{"formula": "wurtzite GaN", "sg": "P63mc", "case": "P on N's site next to interstitial H, charge 0, spin 1/2, about Cs symmetry, nucleus: P with 1 H at 1.69 Å and 4 Ga at 2.22 to 2.27 Å, part of the defect, 1.69 Å from the atom with the most spin", "xc": "r2SCAN on HSE06 geometries", "remark": "this charge is never the stable one; the isotropic part lacks core polarization", "isotropic component of the phosphorus-31 hyperfine tensor [MHz]": 315, "³¹P anisotropic hyperfine coupling constant b (A∥ = a + 2b) [MHz]": 27.2}
{"formula": "polar orthorhombic ZrO2 (space group Pca2_1) with 3.12% of the cations replaced by Lu and 3.12% by Nb", "case": "stress-free, one quasi-random Zr30LuNbO64 cell, uniform polarization reversal through the tetragonal structure", "xc": "LDA", "remark": "not checked against measurements", "activation barrier for ferroelectric switching [meV per formula unit]": 37.4, "energy of the switched state relative to the initial state, with the dopant sites unchanged [meV per formula unit]": -1.0, "spontaneous polarization P_s (half the switched charge along c) [μC/cm2]": 56.5}
{"formula": "the gas-phase dissociative ionization e⁻ + GaMe2(iPr) → GaMe2⁺ + iPr + 2 e⁻", "xc": "ωB97M-V//ωB97X-D3(BJ)", "remark": "not checked against measurements", "thermodynamic threshold energy at 0 K [eV]": 8.69}
{"formula": "reaction C2F5CH2OH(g) → C2F5(g) + CH2OH(g)", "case": "parent molecule: 2,2,3,3,3-pentafluoro-1-propanol", "xc": "r2SCAN-D4//ωB97X-D3(BJ)", "remark": "not checked against measurements", "D_0 [eV]": 3.57}
{"formula": "amorphous TiO2 with 4.1 OH per nm²", "case": "reaction Hf(NO3)4 → Hf(NO3)3* + NO3*, 1.46 nm² cell, gas at 10 Pa", "xc": "transition-state theory on optB88-vdW//r2SCAN+rVV10", "remark": "r2SCAN+rVV10 missed its lab check on sticking probabilities; a lower path may exist; one patch of a glass that a learned potential made; the product can fall back, so it assumes a further step that takes 1 s", "common logarithm of the net per-site reaction rate in s⁻¹ at 150 °C, competition from other reactions ignored": -0.5, "common logarithm of the net per-site reaction rate in s⁻¹ at 250 °C, competition from other reactions ignored": -1.1, "common logarithm of the net per-site reaction rate in s⁻¹ at 350 °C, competition from other reactions ignored": -3.5, "common logarithm of the net per-site reaction rate in s⁻¹ at 450 °C, competition from other reactions ignored": -5.2}
{"formula": "vacancy-compensated Gd-doped Pca2₁ Hf0.5Zr0.5O2, Gd on 12.5% of cation sites and vacancies on 3.12% of O sites", "case": "(111) film at 0% biaxial strain, one quasi-random Hf14Zr14Gd4O62 cell", "xc": "PBEsol", "remark": "not checked against measurements", "lattice constant a [Å]": 5.251, "cell parameter b [Å]": 5.088, "c lattice parameter [Å]": 5.136}
{"formula": "bare bixbyite Y2O3(111)", "case": "etch step HCl(g) → Cl (on 3 Y) + H (on 1 O) (HCl splitting its H-Cl bond, starting over Y and O), 1.94 nm² cell", "xc": "r2SCAN+rVV10", "zero-point energy correction to the reaction energy relative to the separated reactants [eV]": 0.13}
{"formula": "GeH4 adsorbate on a bare α-Al2O3(0001) slab", "case": "coverage 0.73 per nm², intact", "xc": "r2SCAN+rVV10", "shortest H(adsorbate)-Al(surface) bond length [Å]": 1.90, "largest change in Ge-H bond length on adsorption [Å]": 0.053}